Calculated properties

- ordered Ba$_{0.5}$Ca$_{0.5}$Mg$_{0.5}$Zn$_{0.5}$ (F-43m), neutral antisite Mg on the Ca sublattice (MgCa), 32-atom cell, from the pure elements: optB88-vdW (remark: doubtful: it includes the strain energy of another functional's geometry) formation energy 0.5 eV
- Pt$_{2}$CuAl (I4/mmm), neutral antisite Pt on the Cu sublattice (PtCu), 32-atom cell, from the pure elements: r2SCAN-L (remark: doubtful: it includes the strain energy of another functional's geometry) formation energy 0.8 eV
- Mg$_{2}$MnI$_{6}$, neutral I vacancy defect (VI) in a sheet, 36-atom cell, from the pure elements: r²SCAN formation energy 3.6 eV
- Ag$_{11}$CuSn$_{3}$Sb (Pmm2), neutral antisite Sb on the Ag sublattice (SbAg) (site 5 of 6), 32-atom cell, from the pure elements: GGA-PBEsol formation energy 1.1 eV
- In$_{4}$Al$_{2}$P$_{5}$Sb (P1), neutral antisite Al on the In sublattice (AlIn) (site 4 of 4), 48-atom cell, from the pure elements: GGA-PBEsol formation energy -0.6 eV
- ordered Ba$_{0.5}$Ca$_{0.5}$RuO$_{4}$ (R-3), neutral H interstitial defect ($\mathrm{H_{i}}$), 36-atom cell, from the pure elements: r²SCAN formation energy -0.5 eV
- YNi$_{2}$Al$_{3}$ (P6/mmm), neutral Al vacancy defect (VAl) (site 1 of 2), 36-atom cell, from the pure elements: HSE06 (remark: doubtful: it includes the strain energy of another functional's geometry) formation energy 3.0 eV
- gersdorffite (nickel arsenide sulfide) (P2$_{1}$3), neutral antisite S on the Ni sublattice (SNi), 24-atom cell, from the pure elements: r2SCAN+rVV10 (remark: doubtful: it includes the strain energy of another functional's geometry) formation energy 2.2 eV
- ordered CsSrP$_{0.5}$As$_{0.5}$ (P4mm), neutral Sr vacancy defect (VSr), 24-atom cell, from the pure elements: r²SCAN formation energy 4.2 eV
- Pb$_{3}$Zn$_{2}$S$_{2}$Te$_{3}$ (Cm), neutral Te vacancy defect (VTe) (site 2 of 3), 30-atom cell, from the pure elements: r²SCAN formation energy 1.6 eV
- BeZnSe$_{2}$ (Pmc2$_{1}$), neutral antisite Zn on the Be sublattice (ZnBe), 32-atom cell, from the pure elements: PET-MAD-S 1.6+D3(BJ) (machine-learned potential) formation energy 0.2 eV
- SrCo2GeN (Cmcm), neutral Co vacancy, 30-atom cell, from the pure elements: r²SCAN (remark: doubtful: the cells may be in different spin or electronic states, so their differences needn't come from the stated change) formation energy 0.8 eV
- Ca$_{2}$Ir$_{3}$AuGe$_{4}$ (P-4m2), neutral Ca vacancy defect (VCa), 40-atom cell, from the pure elements: r²SCAN formation energy 3.6 eV
- tetragonal SrNbO$_{3}$, neutral O interstitial ($\mathrm{O_{i}}$), 30-atom cell, from the pure elements: HSE06 (remark: doubtful: it includes the strain energy of another functional's geometry) formation energy -2.6 eV
- NaCuZr2F11 (P-1), neutral F vacancy (site 5 of 6), 30-atom cell, from the pure elements: r2SCAN+rVV10 (remark: doubtful: it includes the strain energy of another functional's geometry) formation energy 4.9 eV
- Sr$_{2}$Pt$_{3}$PdSi$_{4}$ (P-4m2), neutral antisite Pd on the Si sublattice (PdSi) (site 1 of 3), 30-atom cell, from the pure elements: PET-OMat-S (machine-learned potential) formation energy 0.7 eV